DFT results

Crystal; Symmetry; System; measured; Theory; Result
sodium indium selenide (NaInSe2); C2/m; -; -; PET-OMAD-S (machine-learned potential); "G_VRH 22.95 GPa; isotropic Young's modulus in the Voigt–Reuss–Hill (VRH) scheme 57.93 GPa; Γ-point frequency of the computational cell's topmost phonon branch 198.9 cm⁻¹; isotropic Poisson ratio (VRH) 0.262; isotropic aggregate VP 3.718 km s⁻¹; polycrystalline transverse sound velocity 2.110 km s⁻¹"
cubic Na2S; -; -; C11 = 81.4 GPa (antifluorite), C12 = 33.4 GPa (antifluorite), C44 = 21.3 GPa (antifluorite); DFT-PBEsol; "G_VRH 18.35 GPa; isotropic Young's modulus in the Voigt–Reuss–Hill (VRH) scheme 45.63 GPa; elastic stiffness coefficient c11 55.41 GPa; elastic stiffness coefficient c12 16.69 GPa; elastic stiffness coefficient c44 17.71 GPa"
tetragonal PtS; -; -2.25% uniaxial strain along [001]; -; DFT-PBEsol; "G_VRH 31.15 GPa; isotropic Young's modulus in the Voigt–Reuss–Hill (VRH) scheme 87.61 GPa; elastic stiffness coefficient c11 222.4 GPa; elastic stiffness coefficient c12 67.77 GPa; elastic stiffness coefficient c13 145.8 GPa"
RuAgCu2; P3m1; -; -; PET-OMAD-S (machine-learned potential); "G_VRH 51.63 GPa; isotropic Young's modulus in the Voigt–Reuss–Hill (VRH) scheme 140.9 GPa; elastic stiffness coefficient c11 265.9 GPa; elastic stiffness coefficient c12 181.7 GPa; elastic stiffness coefficient c13 103.0 GPa; elastic stiffness coefficient c33 265.5 GPa"
zinc-blende ZnTe; -; +2% uniaxial strain along [111]; "ZnTe (F-43m): Young's modulus = 61 GPa (literature aggregate value); unstrained ZnTe (F-43m): shear modulus = 23.5 GPa, Poisson's ratio = 0.3, longitudinal speed of sound = 3.8 km/s (298 K)"; DFT-PBEsol; "G_VRH 24.01 GPa; isotropic Young's modulus in the Voigt–Reuss–Hill (VRH) scheme 61.91 GPa; E_strain 2.126 meV atom⁻¹; isotropic Poisson ratio (VRH) 0.289; isotropic aggregate VP 3.777 km s⁻¹"
zirconium tantalum carbide (ZrTaC2); P4/mmm; -; -; PET-OMAD-S (machine-learned potential); "G_VRH 161.6 GPa; isotropic Young's modulus in the Voigt–Reuss–Hill (VRH) scheme 402.0 GPa; Γ-point frequency of the computational cell's topmost phonon branch 635.9 cm⁻¹; ZrC–TaC mixing energy (Fm-3m endmembers as reference) -39.33 meV atom⁻¹; isotropic Poisson ratio (VRH) 0.244; isotropic aggregate VP 6.738 km s⁻¹"
SnSiGe2; P-4m2; -; -; PET-OMAD-S (machine-learned potential); "G_VRH 28.41 GPa; isotropic Young's modulus in the Voigt–Reuss–Hill (VRH) scheme 73.57 GPa; elastic stiffness coefficient c11 103.9 GPa; elastic stiffness coefficient c12 30.36 GPa; elastic stiffness coefficient c13 45.91 GPa; elastic stiffness coefficient c33 85.98 GPa"
pyrite-type RhSe2; Pa-3; -; -; PET-OMAD-S (machine-learned potential); "G_VRH 49.25 GPa; isotropic Young's modulus in the Voigt–Reuss–Hill (VRH) scheme 130.7 GPa; elastic stiffness coefficient c11 202.4 GPa; elastic stiffness coefficient c12 86.80 GPa; elastic stiffness coefficient c44 44.25 GPa; isotropic Poisson ratio (VRH) 0.326"
sodium hydride (NaH); Fm-3m; -; -; DFT-PBE; "G_VRH 19.68 GPa; isotropic Young's modulus in the Voigt–Reuss–Hill (VRH) scheme 46.21 GPa; elastic stiffness coefficient c11 44.78 GPa; elastic stiffness coefficient c12 13.09 GPa; elastic stiffness coefficient c44 22.74 GPa"
intermetallic YGa2; P6/mmm; -; -; PET-OMAD-S (machine-learned potential); "G_VRH 54.08 GPa; isotropic Young's modulus in the Voigt–Reuss–Hill (VRH) scheme 130.1 GPa; elastic stiffness coefficient c11 172.9 GPa; elastic stiffness coefficient c12 53.73 GPa; elastic stiffness coefficient c13 32.88 GPa; elastic stiffness coefficient c33 101.2 GPa"
Al2GaN3; I4/mmm; -; -; PET-OMAD-S (machine-learned potential); "G_VRH 182.9 GPa; isotropic Young's modulus in the Voigt–Reuss–Hill (VRH) scheme 441.9 GPa; elastic stiffness coefficient c11 556.0 GPa; elastic stiffness coefficient c12 30.52 GPa; elastic stiffness coefficient c13 176.3 GPa; elastic stiffness coefficient c33 391.6 GPa"
Zn4TeSe3; P-43m; -; -; PET-OMAD-S (machine-learned potential); "G_VRH 26.78 GPa; isotropic Young's modulus in the Voigt–Reuss–Hill (VRH) scheme 69.68 GPa; Γ-point frequency of the computational cell's topmost phonon branch 203.2 cm⁻¹; ZnSe–ZnTe mixing energy (F-43m endmembers as reference) 17.40 meV atom⁻¹; isotropic Poisson ratio (VRH) 0.301; isotropic aggregate VP 4.145 km s⁻¹"
intermetallic RuIrCuPt; P4mm; -; -; PET-OMat-S (machine-learned potential); "G_VRH 117.1 GPa; isotropic Young's modulus in the Voigt–Reuss–Hill (VRH) scheme 300.5 GPa; elastic stiffness coefficient c11 455.1 GPa; elastic stiffness coefficient c12 110.0 GPa; elastic stiffness coefficient c13 169.6 GPa; elastic stiffness coefficient c33 296.1 GPa"
galena (PbS); Fm-3m; started as Pmmn; shear modulus = 34.3 GPa (isotropic-solid value), Young's modulus = 70.2 GPa (rock salt, ultrasonic sound velocity), Poisson's ratio = 0.267 (treated as isotropic solid), longitudinal speed of sound = 3.77 km/s (galena), transverse speed of sound = 1910 m/s, or 1.91 km/s (NaCl type); DFT (LDA); "G_VRH 35.57 GPa; isotropic Young's modulus in the Voigt–Reuss–Hill (VRH) scheme 90.73 GPa; ΔE relative to the B1 phase -1.08 meV atom⁻¹; isotropic Poisson ratio (VRH) 0.275; isotropic aggregate VP 3.804 km s⁻¹; polycrystalline transverse sound velocity 2.119 km s⁻¹"
zirconium platinum germanide (ZrPtGe); F-43m; -; -; PET-OMAD-S (machine-learned potential); "G_VRH 58.60 GPa; isotropic Young's modulus in the Voigt–Reuss–Hill (VRH) scheme 155.4 GPa; elastic stiffness coefficient c11 206.5 GPa; elastic stiffness coefficient c12 119.5 GPa; elastic stiffness coefficient c44 71.54 GPa; isotropic Poisson ratio (VRH) 0.326"
Ag; Fm-3m; -; shear modulus = 28.6 GPa, Young's modulus = 83 GPa (bulk reference value), C11 = 120 GPa (fcc, single crystal, 298 K), C12 = 89.4 GPa (single crystal), C44 = 43.7 GPa (single crystal, 293 K, isothermal); PET-OMAD-S (machine-learned potential); "G_VRH 40.62 GPa; isotropic Young's modulus in the Voigt–Reuss–Hill (VRH) scheme 108.8 GPa; elastic stiffness coefficient c11 148.2 GPa; elastic stiffness coefficient c12 94.59 GPa; elastic stiffness coefficient c44 53.70 GPa; Γ-point frequency of the computational cell's topmost phonon branch 174.1 cm⁻¹"
In4SbP3; P-43m; -; -; DFT-PBEsol; "G_VRH 27.11 GPa; isotropic Young's modulus in the Voigt–Reuss–Hill (VRH) scheme 70.39 GPa; Γ-point frequency of the computational cell's topmost phonon branch 295.4 cm⁻¹; InP–InSb mixing energy (F-43m endmembers as reference) 41.50 meV atom⁻¹; isotropic Poisson ratio (VRH) 0.298; HV (empirical estimate) 4.093 GPa"
B2NP; P3m1; -; -; DFT-PBEsol; "G_VRH 192.8 GPa; isotropic Young's modulus in the Voigt–Reuss–Hill (VRH) scheme 449.4 GPa; elastic stiffness coefficient c11 469.0 GPa; elastic stiffness coefficient c12 92.85 GPa; elastic stiffness coefficient c13 61.10 GPa; elastic stiffness coefficient c33 665.0 GPa"
aluminum indium antimonide (AlInSb2); P-4m2; -; -; PET-OMAD-S (machine-learned potential); "G_VRH 23.83 GPa; isotropic Young's modulus in the Voigt–Reuss–Hill (VRH) scheme 60.99 GPa; Γ-point frequency of the computational cell's topmost phonon branch 302.6 cm⁻¹; AlSb–InSb mixing energy (F-43m endmembers as reference) 8.386 meV atom⁻¹; isotropic Poisson ratio (VRH) 0.280; isotropic aggregate VP 3.930 km s⁻¹"
Li8SeO3; Pm-3m; -; -; PET-OMAD-S+D3(BJ) (machine-learned potential); "G_VRH 44.17 GPa; isotropic Young's modulus in the Voigt–Reuss–Hill (VRH) scheme 108.4 GPa; Γ-point frequency of the computational cell's topmost phonon branch 764.4 cm⁻¹; isotropic Poisson ratio (VRH) 0.227; isotropic aggregate VP 6.923 km s⁻¹; polycrystalline transverse sound velocity 4.112 km s⁻¹"
C; Fd-3m; at 4 GPa; C (diamond, Fd-3m) at ambient pressure: shear modulus = 534.3 GPa (Brillouin scattering), Young's modulus = 1000 GPa (type IIa), C11 = 1076 GPa (single crystal, 293 K, ultrasonic), C12 = 125 GPa (single crystal, 298 K, adiabatic), C44 = 576 GPa (300 K); DFT-PBE; "G_VRH 528.8 GPa; isotropic Young's modulus in the Voigt–Reuss–Hill (VRH) scheme 1139 GPa; elastic stiffness coefficient c11 1073 GPa; elastic stiffness coefficient c12 135.8 GPa; elastic stiffness coefficient c44 573.4 GPa"
gallium aluminum phosphide (GaAl2P3); P3m1; -; -; DFT-PBEsol; "G_VRH 47.91 GPa; isotropic Young's modulus in the Voigt–Reuss–Hill (VRH) scheme 121.2 GPa; elastic stiffness coefficient c11 159.0 GPa; elastic stiffness coefficient c12 54.24 GPa; elastic stiffness coefficient c13 44.69 GPa"
CdHgSeTe; Pmm2; -; -; DFT-PBEsol; "G_VRH 14.00 GPa; isotropic Young's modulus in the Voigt–Reuss–Hill (VRH) scheme 38.15 GPa; isotropic Poisson ratio (VRH) 0.362; isotropic aggregate VP 3.075 km s⁻¹; polycrystalline transverse sound velocity 1.429 km s⁻¹; θD from elastic constants 151.8 K"
rock-salt KI; -; at 1 GPa; "KI (Fm-3m) at ambient pressure: shear modulus = 5.8 GPa (polycrystal, 298 K), Young's modulus = 15 GPa (polycrystal, 298 K); KI (NaCl structure, Fm-3m) at ambient pressure: C11 = 26.8 GPa (298 K, adiabatic); KI (NaCl type, Fm-3m) at ambient pressure: C44 = 3.73 GPa (single crystal, 298 K, adiabatic); KI (rocksalt, Fm-3m) at ambient pressure: C12 = 4.3 GPa"; DFT-PBEsol; "G_VRH 6.95 GPa; isotropic Young's modulus in the Voigt–Reuss–Hill (VRH) scheme 18.34 GPa; elastic stiffness coefficient c11 41.98 GPa; elastic stiffness coefficient c12 4.49 GPa; elastic stiffness coefficient c44 3.04 GPa"